Task: estimate the band alignment in G0W0 (on r2SCAN's bands) result for the (0001) CaPb₂MgTe₂O₁₂ surface (P3̄, No. 147).
Answer: IP (G0W0) 10.47 eV and one-shot GW electron affinity at the most stable facet 6.88 eV

Task: estimate the r2SCAN result for In₄Ga₂SbAs₅ (Pmm2, No. 25).
Answer: net spin moment 0.0 μB per atom

Task: estimate the r2SCAN result for the (101̄1) Ni₅Pt₃O₁₂ surface (R3c, No. 161) (slab: large).
Answer: r²SCAN adsorption energy of H₂O -1.53 eV, r²SCAN adsorption energy of NH₃ -2.18 eV and adsorption energy of H₂O relative to that of NH₃ at the r²SCAN level 0.65 eV

Q: What does r2SCAN0 give for Cs₁₅Ca₁₆RhI₁₆Br₃₂ (Cm, No. 8)?
A: The mean atomic volume is 39 Å³ per atom.

Task: estimate the r2SCAN result for the (100) surface of SrNd2Ga2O7 (P1) (remark: may be polar).
Answer: E_surf 1.2 J/m2

Task: estimate the PBEsol result for Na₃Ga₃Te₂O₁₂ (Ia3̄d, No. 230).
Answer: crystal density 5.05 g/cc

Task: estimate the r2SCAN result for Pd₃₈Zn₆As (Amm2, No. 38) (remark: the magnetic order is undecided).
Answer: maximum local moment m_max 0.16 μB, magnetization 0.06 T, absolute spin polarisation at the Fermi level 22 % and energetic preference for ferromagnetism over the lowest-lying alternative ordering 0.0 meV per magnetic atom

Q: What does r2SCAN give for Ca2Re2O7 (Cmc21)?
A: The shear modulus of elasticity is 67 GPa and the tensile modulus is 172 GPa.

Q: What does HSE06 give for Mg₄Co₂TiO₈ (I4/mmm, No. 139)?
A: The theoretical minimum direct energy gap is 4.07 eV.

Q: What does r2SCAN give for Gd₂NH (R3̄m, No. 166)?
A: The net spin moment is 0.1 μB per atom.

Task: estimate the r2SCAN+rVV10 result for Ge6SiTe7 (R-3).
Answer: mean atomic volume 28 Å³ per atom

Q: What does r2SCAN give for UReB₄ (P2/m, No. 10)?
A: The K0 is 247 GPa.

Q: What does r2SCAN give for ScCu4Cd (F-43m)?
A: The shear modulus of elasticity is 60 GPa and the tensile modulus is 156 GPa.

Task: estimate the r2SCAN result for Li₂Mg₂W₂O₉ (P3̄c1, No. 165).
Answer: K0 98 GPa

Task: estimate the r2SCAN result for Sr3YScO6 (R-3c).
Answer: K0 103 GPa

Task: estimate the r2SCAN+rVV10 result for the (105) BaIr₂P₂ surface (I4/mmm, No. 139).
Answer: WF 3.1 eV